With DFT-r2SCAN, we obtain for PrY31Ag32 [Im-3m] an atomic volume of 23.9 Å^3/atom.
Calculations on Ta3GeC [Cmcm] with DFT-r2SCAN yield an atomic volume of 14.5 Å^3/atom.
Calculations on HfTi16Sn7O48 [C2/m] with r2SCANh yield an atomic volume of 10.7 Å^3/atom.
Calculations on ZrNi4Ag [F-43m] with DFT-r2SCAN yield an atomic volume of 13.0 Å^3/atom.
Calculations on MgRuGe [P4/nmm] with DFT-r2SCAN yield an atomic volume of 17.2 Å^3/atom.
With r2SCAN+rVV10, we obtain for RuTe7Se32 [P1] an atomic volume of 30.7 Å^3/atom.
With DFT-r2SCAN, we obtain for Li3Ta12O31 [Pm] an atomic volume of 12.8 Å^3/atom.
With r2SCAN+rVV10, we obtain for BeIn32As28P4 [R3m] (no spin) an atomic volume of 27.4 Å^3/atom.